Simulation summary

With r²SCAN+rVV10, we obtain for ordered CdTe₀.₂₅Se₀.₂₅S₀.₅(110) surface (space group I-42m) (terminated by Cd over 2 S, from the bulk band edges) an ionization potential of 5.79 eV.